Calculated properties

When an O atom (bonded to 3 In and 1 Ga; 3.15 Å from the defect) at interstitial H (charge -1; as a hydroxyl; nearest metals In at 2.5 Å, Ga at 2.7 Å, In at 2.8 Å, In at 2.8 Å and Ga at 2.9 Å) in amorphous In-Ga-O with In:Ga = 2:1 is calculated with r2SCAN meta-GGA (remark: such values missed their lab check; a learned potential made the glass; it may ionize in a larger cell; metals trap two of the electrons, and in HSE06 such forms are almost never as stable as charge +1; includes a lasting rearrangement of the glass), the quadrupole coupling C_Q of ¹⁷O is 2.57 MHz and the field-gradient asymmetry η is 0.66. When the point defect Be_Si in 4H-carborundum (4H polytype, charge -1, spin 1/2, on the hexagonal site of Si, about Cs symmetry, nucleus: Si with 4 C at 1.85 to 1.90 Å, 1.85 Å from the atom with the most spin, mean of 2 alike) is calculated with HSE06 hybrid DFT, the net spin on the atom (in its Voronoi cell) is 0.005 electrons, the net s spin on the atom (in its PAW sphere) is -0.003 electrons, the net p spin on the atom (in its PAW sphere) is -0.006 electrons and the net d spin on the atom (in its PAW sphere) is 0.009 electrons. When the point defect Ir_Si in low quartz (silicon dioxide) (charge -1, spin 1, about C2 symmetry, nucleus: O with 1 Si at 1.60 Å and 1 Ir at 1.95 Å, 1.95 Å from the atom with the most spin, mean of 2 alike) is calculated with r2SCAN on HSE06 geometries, the quadrupole coupling eQVzz/h of ¹⁷O is -4.78 MHz and the net spin on the atom (in its Voronoi cell) is 0.127 electrons. When V_O–H complex near the a-Al2O3/a-SiO2 interface (0.5 Å into the amorphous SiO2 from interface 1) is calculated with r2SCAN meta-GGA (remark: one site in one model; an unsure charge correction; not checked against measurements), the binding energy (positive if bound) relative to interstitial H 4.3 Å into the amorphous SiO2 (Fermi level at mid-gap of amorphous Al2O3) is 1.23 eV. When an N atom (bonded to 1 H at 1.02 Å and 2 Si at 1.71 to 1.76 Å; 3.2 Å from the defect's centre; 0.2 Å into the amorphous Si3N4 from the interface) at interstitial H (charge +1; 0.9 Å into the amorphous Si3N4 from the interface) in a stack of Si3N4 layer on the (001) surface of silicon is calculated with HSE06 hybrid DFT (remark: one small model of the interface; a bond of the stack has broken), the intrinsic-atomic-orbital (IAO) charge of N (ground state) is -0.99 e. We ran B3LYP-D4/C-PCM on the intermediate in the aqueous cleavage of the Si-O bond of Si(CH2Cl)(CH3)2-OSiH3 (a cluster model of a silylated oxide or low-k film) by OH⁻ (3 further explicit waters, etchant at 1 mol/L, associative path; at this point: adduct) and found that its Si-O distance (bond to the leaving group) is 1.968 Å. When the reaction Rh(CH2CHCHCH2)(Cp)* + O* → Rh(CH2CHCHCH2)* + cyclo[CH(O)CHCHCHCH]* on Rh(111) precovered with 10.2 O per nm² (1.57 nm² cell) is calculated with harmonic transition-state theory on optB88-vdW//rev-vdW-DF2 (remark: the same calculation in rev-vdW-DF2 missed its lab check on clean surfaces' barriers; an adsorbate's ring lies on the surface, and has nearly left its metal; the barrier may be too high, as the path starts above the reactants' lowest state; the barrier may be too low, as DFT didn't follow the whole path; DFT didn't follow the whole path; may be too fast, as any rise to the separated fragments isn't counted), the log10 of the forward rate constant in s⁻¹ (200 °C, per site at unit coverages) is -5.7, the log10 of the forward rate constant in s⁻¹ (300 °C, per site at unit coverages) is -2.3 and the log10 of the forward rate constant in s⁻¹ (400 °C, per site at unit coverages) is 0.0. When the reaction W-O + HCl → W-Cl + H-O of one molecule with one W-O bond in amorphous WO3 (at one 1.81 Å bond picked as typical, with the attacked W bonded to 4 O, and the leaving O to 2 W at an angle of 124° to the bond) is calculated with r2SCAN+rVV10 (remark: barely checked against measurements; a learned potential made the glass; its cells are open ones, with large voids; probably about 0.2 eV too low, to judge by coupled cluster on molecules; the search is unsure in glasses with a metal; the attacked bond doesn't fully break), the transition-state energy (relative to the free gas and the empty glass) is 0.50 eV and the activation barrier (from the molecule's lowest state beside the bond) is 1.03 eV. We ran binary-encounter-Bethe (BEB) theory on Hartree-Fock orbitals with an ωB97M-V threshold on gaseous MnCp(CO)(OH2) (name: aqua(carbonyl)(cyclopentadienyl)manganese) (remark: not checked against measurements; a ground state's spin is unsure) and found that its electron-impact ionization rate coefficient (Maxwellian electrons, kT = 2 eV) is 1.4e-15 m³/s, its electron-impact ionization rate coefficient (Maxwellian electrons, kT = 3 eV) is 6.7e-15 m³/s, its electron-impact ionization rate coefficient (Maxwellian electrons, kT = 5 eV) is 3.1e-14 m³/s and its electron-impact ionization rate coefficient (Maxwellian electrons, kT = 10 eV) is 1.4e-13 m³/s. When interstitial F in IrSi (space group Pnma) (another low site, F next to 1 Si, 1.07 Å from the nearest ideal Si site) is calculated with PBEsol on rescaled r2SCAN geometries (remark: not checked against measurements), the relative energy (above r2SCAN's most stable site, which has F next to 1 Si and 1 Ir, host Si displaced off the lattice sites; without zero-point energy) is 0.24 eV. When the SiHCl2 adsorbate on the Si termination of Mo3Si(110) with an existing N(CH3)2 adlayer (3.7 N(CH3)2 nm⁻²) (1.35 nm² cell) is calculated with r2SCAN+rVV10//rev-vdW-DF2 (remark: the same calculation in rev-vdW-DF2 missed its lab check on clean surfaces; the search may have missed a lower arrangement of the layer), the formation energy (against HCl(g), SiH4(g) and H2(g)) is -2.69 eV and the change in adsorption energy from the clean surface (positive if weaker) is 0.21 eV. We ran TASK on r2SCAN geometries on diamond (Fd-3m) with In on 3.12% of the C sites (5.5×10²¹ cm⁻³) (periodic array of neutral dopants, at the undoped r2SCAN lattice, no spin-orbit coupling) (remark: not checked against measurements; its carriers are neither clearly free nor bound; the valence band edge is ill-defined) and found that its calculated mean energy of the second-lowest impurity band in the gap (above the valence band edge) is 0.53 eV, its calculated bottom of the second-lowest impurity band in the gap (above the valence band edge) is 0.16 eV, its calculated top of the second-lowest impurity band in the gap (above the valence band edge) is 1.48 eV, its filling of the second-lowest impurity band in the gap is 94 %, its share on In of the second-lowest impurity band in the gap is 26 % and its share on In's neighbors of the second-lowest impurity band in the gap is 37 %. We ran HSE06 ΔSCF on r2SCAN+rVV10 geometries on a surface Ti atom (bonded to 5 O, and to Cl of the adsorbate; 0.8 Å below the adsorbate-free surface's top heavy atom; one of 3 alike) beside intact adsorbed TiCl4 on pristine (101) facet of anatase TiO2 (coverage 0.86 per nm²) (remark: its lab check passed, but had no case like this; less sure, as electrons probably drifted into a level that the hole pulls down; less sure for a transition metal in a compound) and found that its core-level Ti 2p3/2 binding-energy shift (relative to the substrate's own line) is -0.05 eV. We ran DD-PBE0 on r2SCAN geometries on amorphous silicon oxycarbide with 9% C and without H, containing one interstitial Ag atom (charge 0, mean over cells' lowest sites) (remark: not checked against measurements; the glass is a bond-switching model; this method may prefer other sites) and found that its solution energy (against a free Ag atom) is 0.19 eV. We ran HSE06 hybrid DFT on the (V_Sb + Si_Sb) complex in gallium(III) antimonide-I (in its lowest form at each charge) (remark: not checked against measurements) and found that its transition level above valence band (+2/0) is 0.09 eV, its pressure coefficient of the transition level's height above the valence band (+2/0) is -133 meV/GPa and its pressure coefficient of the transition level's depth below the conduction band (+2/0) is 286 meV/GPa. When the (Hf_Al + Hf_Al) complex in α-aluminium oxide (charge -1, spin 1/2, about Ci symmetry, nucleus: Hf with 6 O at 2.07 to 2.21 Å, part of the defect and with the most spin, mean of 2 alike) is calculated with HSE06 hybrid DFT (remark: hardly checked against measurements for such a metal; the orbital term is left out, and may be large; the isotropic part lacks core polarization), the isotropic ¹⁷⁷Hf hyperfine coupling a is 15.3 MHz and the axial ¹⁷⁷Hf hyperfine coupling b (A∥ = a + 2b) is -8.75 MHz. We ran HSE06 ΔSCF on r2SCAN+rVV10 geometries on an F atom (bonded to Ge of the surface; F-surface Ge 1.76 Å) of reacted SF4 (split into F2S (on Ge) and 2 × F (on Ge)) on bare Ge(100), with buckled dimers (p(2×2)) (coverage 0.78 per nm²) (remark: not checked against measurements; other products may be lower) and found that its core-level F 1s binding-energy shift (relative to F bonded to S in gaseous SF4, a mean over 4 such atoms) is -5.15 eV. We ran r2SCAN+rVV10 on the band of the antisymmetric Ru-O stretch of O bonded to Al and three Ru (one mode per cell) at the reacting site after the step AlMe3 → AlMe2* + Me* on Ru(0001) + 1/4 ML O (hcp hollows, 2×2) (1.0 nm² cell) (remark: not checked against measurements; the product may have lower forms) and found that its infrared intensity (per cell, field normal to the surface) is 0.0 km/mol. When an In atom (with a share of the trapped electrons; neighbours O at 2.10, 2.12 and 2.15 Å; nearest metal In at 2.72 Å; 2.02 Å from the defect) at an O vacancy (charge 0; the missing O was bonded to 3 In; nearest metals In at 1.8 Å, In at 2.0 Å, In at 2.5 Å, Zn at 3.4 Å and Ga at 3.5 Å) in amorphous In-Ga-Zn oxide (In:Ga:Zn = 2:3:1) is calculated with HSE06 on r2SCAN geometries (remark: such values missed their lab check, which had only other elements; a learned potential made the glass), the quadrupole coupling C_Q of ¹¹⁵In is -314 MHz and the field-gradient asymmetry η is 0.73. We ran r2SCAN+rVV10 on a C atom (bonded to 3 H and C; one of 2 alike) of intact adsorbed Ru(EtCp)2 on AlN(10-10) (clean surface) (coverage 0.59 per nm²) (remark: partly dissociated, with a bond stretched by over 18%) and found that its bond length C-H is 1.09 Å, its bond length C-C is 1.52 Å and its height above the adsorbate-free surface's top heavy atom is 6.2 Å. We ran RPBE on r2SCAN geometries on interstitial Ir (Ir_i) diffusion in cubic wolfram (space group No. 223) (remark: not checked against measurements; activation energies built on it missed their lab check) and found that its migration barrier (in all three dimensions) is 0.51 eV. We ran PBEsol on r2SCAN geometries on Bi substituted at the Nb position in non-crystalline Ni60Nb40 (mean over sites) (remark: not checked against measurements; a learned potential made the glass; only 2 sites gave a value) and found that its substitution energy (against bulk Bi and bulk Nb) is 0.90 eV. When the point defect Ti_i in cubic dysprosium(III) oxide is calculated with DD-RSH-CAM (remark: a lower state may be missing; a further charge may be stable; this method missed its lab check), the highest stable charge is 4 e and the lowest stable charge is -2 e. When the step Si2H6* + Cl* → SiH3SiH2* + HCl* on Mo(321) with a preadsorbed Cl coverage of 7.2 nm⁻² (1.11 nm² cell) is calculated with rev-vdW-DF2 (remark: not checked against measurements; the layer rearranges into a higher form than its reference, and a lower one may exist; an adsorbed state may be short-lived; it may split as it lands; an adsorbate has partly split), the reaction energy (each species adsorbed separately) is 0.60 eV.